DFT results

At the HSE06 at r²SCAN's lattice level, Sr on Hf's site next to interstitial H in HfZrO4 [Pc] (polar orthorhombic phase, Hf and Zr in alternate (001) planes, charge -1, C1 symmetry, local vibrational mode: the 2nd highest of 2, a bend or wag of H across its bond to O) shows a harmonic vibrational frequency of 981 cm⁻¹. According to PBEsol at r²SCAN's lattice, C on Si's site next to interstitial O in 4H-SiC [P63mc] (4H polytype, charge 0, C1 symmetry, local vibrational mode: the 2nd highest of 6) (remark: may lie within the host's longitudinal optical band) has a harmonic vibrational frequency of 994 cm⁻¹. At the ωB97X-D3(BJ) level, gaseous AlFI2⁻ (doublet, anion of: fluorodiiodoaluminium) shows a harmonic vibrational frequency of mode 1 of 6 (ascending order) of 60 cm⁻¹, a harmonic vibrational frequency of mode 2 of 6 (ascending order) of 133 cm⁻¹, a harmonic vibrational frequency of mode 3 of 6 (ascending order) of 162 cm⁻¹, a harmonic vibrational frequency of mode 4 of 6 (ascending order) of 286 cm⁻¹, a harmonic vibrational frequency of mode 5 of 6 (ascending order) of 329 cm⁻¹ and a harmonic vibrational frequency of mode 6 of 6 (ascending order) of 735 cm⁻¹. According to rev-vdW-DF2, the band of the O-H stretch of OH bonded to Ru and Si (one mode per cell) at the reacting site after the step O-H* + RuCp2 → O-Ru(C5H5)* + CpH on α-cristobalite SiO$_2$(101) slab bearing 4.9 single silanols (≡Si-OH) per square nanometer of surface (in-plane cell area of 1.6 nm²) (remark: such values missed their lab check in r2SCAN+rVV10; the product may have lower forms) has a harmonic frequency of 3664 cm⁻¹. At the rev-vdW-DF2 level, the band of the bend of OH bonded to two Hf (the lower in wavenumber of 2 such; 2 modes per cell) at the reacting site before the step O-H* + SiMe3(NMe2) → O-SiMe3* + HNMe2 on OH-covered monoclinic HfO$_2$(-111) (2.3 terminal OH nm⁻², 2.3 bridging OH nm⁻²) (in-plane cell area of 1.3 nm²) (remark: such values missed their lab check in r2SCAN+rVV10) shows an ω$_{harm}$ (intensity-weighted mean) of 939 cm⁻¹. At the rev-vdW-DF2 level, the band of the Ge-H stretch of GeH bonded to Ge and two Si (2 modes per cell) at the reacting site after the step Cl* + H* → HCl(g) (with one atom from each of two neighbouring top atoms that aren't dimerised (GeH-Cl and GeH-H); each site atom also has an outer H) on otherwise H-passivated Si(001)-(2×1) surface (in-plane cell area of 2.4 nm²) (remark: the product may have lower forms) shows an ω$_{harm}$ (intensity-weighted mean) of 1982 cm⁻¹. At the rev-vdW-DF2 level, the band of the symmetric N-H stretch of weakly hydrogen-bonded NH2 bonded to Al (3 modes per cell) at the reacting site before the step N-H* + Hf(NEtMe)4 → N-Hf(NEtMe)3* + HNEtMe on AlN(10-10) with all Al on-top sites singly occupied by NH$_2$ and all N on-top sites by H (in-plane cell area of 0.9 nm²) shows an ω$_{harm}$ (intensity-weighted mean) of 3331 cm⁻¹. At the r2SCAN level, a substitutional Be impurity at the Al site in zinc-blende aluminum arsenide [F-43m] (charge -1, Td symmetry, local vibrational mode: the only one, 3-fold degenerate) shows a harmonic vibrational frequency of 453 cm⁻¹ and a vibrational wavenumber in the harmonic approximation using a cell with 64 sites and a single k point of 457 cm⁻¹. At the rev-vdW-DF2 level, the band of the O-H stretch of hydrogen-bonded OH2 bonded to Zr (3 modes per cell) on hydroxylated monoclinic ZrO2(-111), with 2.3 terminal OH, 2.3 bridging OH and 2.3 H2O per nm² (1.3 nm² cell) (remark: such values missed their lab check in r2SCAN+rVV10) shows an ω$_{harm}$ (intensity-weighted mean) of 2789 cm⁻¹. At the rev-vdW-DF2 level, the band of the antisymmetric Al-O stretch of OH bonded to two Al (mixed with the skeletal bend at Al bonded to six O; bend of OH bonded to two Al; one mode per cell) at the reacting site after the step O-H* + O-HfCl3* → (O)2HfCl2* + HCl (earlier: HfCl4 binds at O-H and loses Cl as HCl) on OH-terminated α-Al$_2$O$_3$(0001) with 15.3 bridging OH nm⁻² (in-plane cell area of 1.4 nm²) (remark: such values missed their lab check in r2SCAN+rVV10; the product may have lower forms; less sure, as it couples to atoms that were held) shows a harmonic frequency of 605 cm⁻¹. At the rev-vdW-DF2 level, the band of the antisymmetric C-H stretch of CH2 bonded to C and N (2 modes per cell) at the reacting site after the step O-H* + Hf(NEtMe)4 → O-Hf(NEtMe)3* + HNEtMe on Ge(100)-(2×1) surface made up of H–Ge–Ge–OH dimers with all OH groups on one side of the row (in-plane cell area of 1.3 nm²) (remark: the product may have lower forms) shows an ω$_{harm}$ (intensity-weighted mean) of 2847 cm⁻¹. According to PBEsol at r²SCAN's lattice, H in an interstitial position neighboring the O self-interstitial in IGZO (InGaZnO$_4$) [P2/m] (Ga and Zn ordered in rows, charge +1, C1 symmetry, local vibrational mode: the highest of 4, mainly a stretch of O-H) (remark: rough, as the stretch pulls hard on its neighbours) has a harmonic vibrational frequency of 2993 cm⁻¹. According to r2SCAN, a substitutional C impurity at the O site neighboring a substitutional C impurity at the O site in beta-gallium(III) oxide [C2/m] (charge +2, at a 3-fold site of O, C1 symmetry, local vibrational mode: the only one, mainly a stretch of C-C) (remark: its lab check passed, but had no case like this) has a harmonic vibrational frequency of 1921 cm⁻¹ and a harmonic wavenumber for ¹²C → ¹³C isotopic substitution at both C sites of the defect of 1846 cm⁻¹. According to PBEsol at r²SCAN's lattice, a substitutional C impurity at the Si site neighboring a substitutional Ge impurity at the Si site in beta-silicon nitride (charge +1, C1 symmetry, local vibrational mode: the highest of 2) has a harmonic vibrational frequency of 1272 cm⁻¹. At the ωB97X-D3(BJ) level, gaseous RuH2Cl⁻ (triplet, anion of: chlorodihydridoruthenium) shows a harmonic vibrational frequency of mode 1 of 6 (ascending order) of 158 cm⁻¹, a harmonic vibrational frequency of mode 2 of 6 (ascending order) of 272 cm⁻¹, a harmonic vibrational frequency of mode 3 of 6 (ascending order) of 280 cm⁻¹, a harmonic vibrational frequency of mode 4 of 6 (ascending order) of 707 cm⁻¹, a harmonic vibrational frequency of mode 5 of 6 (ascending order) of 1894 cm⁻¹ and a harmonic vibrational frequency of mode 6 of 6 (ascending order) of 2015 cm⁻¹. At the ωB97X-D3(BJ) level, gaseous SbH2Br⁻ (doublet, anion of: bromodihydridoantimony) shows a harmonic vibrational frequency of mode 1 of 6 (ascending order) of 105 cm⁻¹, a harmonic vibrational frequency of mode 2 of 6 (ascending order) of 246 cm⁻¹, a harmonic vibrational frequency of mode 3 of 6 (ascending order) of 324 cm⁻¹, a harmonic vibrational frequency of mode 4 of 6 (ascending order) of 852 cm⁻¹, a harmonic vibrational frequency of mode 5 of 6 (ascending order) of 1969 cm⁻¹ and a harmonic vibrational frequency of mode 6 of 6 (ascending order) of 1972 cm⁻¹. At the ωB97X-D3(BJ) level, gaseous RuOI⁺ (singlet, cation of: iodooxoruthenium) (remark: a ground state's spin is unsure) shows a harmonic vibrational frequency of mode 1 of 3 (ascending order) of 106 cm⁻¹, a harmonic vibrational frequency of mode 2 of 3 (ascending order) of 287 cm⁻¹ and a harmonic vibrational frequency of mode 3 of 3 (ascending order) of 1092 cm⁻¹.